Formula	Symmetry	System	Functional	Remark	Maximum site-projected spin moment [μ_B]
Mn3N2	-	(101) film, about 11 Å thick, with Fe for the outermost Mn	HSE03	-	3.513
KCrO2 (potassium chromite)	P6_3/mmc	(11-20) face, 4.6 Å film	HSEsol	not the ground state	2.659